Computed values

Within r2SCAN meta-GGA, a Ga atom (bonded to 4 O; 3.26 Å from the defect) at an O vacancy holding one H (charge +1; as H on metal; the missing O was bonded to 3 In and 1 Ga; nearest metals In at 1.9 Å, In at 2.1 Å, Ga at 2.4 Å, In at 2.4 Å and Ga at 3.3 Å) in am-InGaZnO4 (remark: not checked against measurements; a learned potential made the glass; includes a lasting rearrangement of the glass; without the cell's charged background, about 0.2 eV higher per unit of positive charge; with the core hole its sign may differ) is found to have an initial-state ΔBE(Ga 1s) vs. the Ga mean in the defect-free film of -0.22 eV and a defect-induced initial-state shift in the Ga 1s binding energy of the same atom of -0.05 eV.

The reaction O-H* + HfCp2Me2 → O-Hf(C5H5)2Me* + CH4 (HfCp2Me2 = bis(cyclopentadienyl)dimethylhafnium) at a full inhibitor layer of butylphosphonic acid (bound by BuPO3H2 + OH* → PC4H10O3* + H2O; 3.4 per nm²) on a-SiO2 (4.1 OH/nm²) (slab cell with a surface area of 1.45 nm²) was studied in ωB97M-V//r2SCAN+rVV10 (remark: not checked against measurements; from a constrained structure, not a true saddle; one patch of a glass that a learned potential made; the slab has a lower form), where its apparent activation energy relative to the separated reactants equals 2.37 eV, its activation energy from the adsorbed state equals 3.36 eV and its inhibitor-induced shift in transition-state energy (inhibited minus uninhibited surface, each at its best site) equals 3.03 eV.